First-principles data

Compound  Symmetry  Case  Theory  Remark  Result
LiInS2  Pna21  (100) surface, 13.8 Å film  DFT-HSE06  -  electron affinity χ 3.82 eV
Al1 Ba2 O6 Ta1  Fm-3m  tungsten-for-tantalum substitution (W(Ta)), site fraction 1/4  optB88-vdW  -  net μ_spin per cell 1 μ_B; largest atomic spin magnetic moment 0.627 μ_B
Nb1 S3 Se1 Sn1  Pm  -  rev-vdW-DF2  -  electronic density of states near the Fermi level (within about 0.4 eV) 0.331 states/eV per atom
Ga1 In1 N3 Sc1  Cc  -  B1WC  doubtful: it includes the strain energy of another functional's geometry  ΔH_mix relative to GaIn2N3 (Imm2) and GaSc2N3 (Imm2) -6.784 meV atom⁻¹
BaSrPt  P3m1  (11-20) surface, 8.8 Å film  DFT-HSE06  doubtful: it includes the strain energy of another functional's geometry  surface energy per unit area 0.51 J/m2
Co2 In4 La3  P3  mercury-for-indium substitution (Hg(In)) (next to 3 In and 6 La), site fraction 1/12  DFT-r2SCAN  doubtful: a reported test of magnetic order or of stability may not show what is said of it  electronic density of states near the Fermi level (within about 0.4 eV) 0.765 states/eV per atom
Rb2MgHF3  -  (100) film, about 10 Å thick ({100} on the underlying tetragonal axes)  WC  -  ionization potential (IP) 4.41 eV
Ir5 Nb1 Ta3  Imm2  -  DFT-PBEsol  -  volume per atom 15.6 A^3/atom
Co1 Cr2 Cu1 O8  C2/m  -  DFT-PBEsol  doubtful  optical reflectance for 589 nm light 32.24 %; optical constant k at λ = 193 nm 1.621
Ru1 V8  I4/mmm  chromium-for-vanadium substitution (Cr(V)) (next to 2 Ru and 6 V), site fraction 1/24  DFT-r2SCAN  -  electronic density of states near the Fermi level (within about 0.4 eV) 1.153 states/eV per atom
Cd4 S3 Sn1 Te2  Cm  neutral vacancy on the cadmium sublattice (V(Cd)) (site 2 of 4), supercell size: 30 atoms  DFT-PBEsol  -  electronic density of states near the Fermi level (within about 0.4 eV) 0.242 states/eV per atom
Ga5 In1 Sb6  R3  arsenic-for-antimony substitution (As(Sb)) (site 4 of 4), site fraction 1/24  DFT-HSE06  doubtful: it includes the strain energy of another functional's geometry  ΔE_sub -0.10 eV
A15 Mo3Pt  -  lithium-for-platinum substitution (Li(Pt)), site fraction 1/8  DFT-PBEsol  -  ΔE_sub 1.70 eV
L21 HfNi2Sn  -  niobium-for-hafnium substitution (Nb(Hf)), site fraction 1/8  DFT-r2SCAN  -  a-axis length 6.218 Å; ⟨dNN⟩ (dopant site, 8-fold coordination) 2.636 Å; relative change in volume per atom -0.460 %
Y3Au2Ga  P4/mmm  neutral Ga-on-Au antisite, 24-atom cell  OFR2  -  electronic density of states near the Fermi level (within about 0.4 eV) 0.625 states/eV per atom
Fe1 Ti2  I4/mmm  -  EAM (force field)  doubtful: it relaxed to a cell whose proportions differ from the given one's by over 8%  bulk modulus B0 128 GPa